Calculated properties

Task: estimate the DFT (r2SCAN) result for CoFe$_2$Sn$_3$ (Cmmm, no. 65).
Answer: formation energy 0.09 eV/atom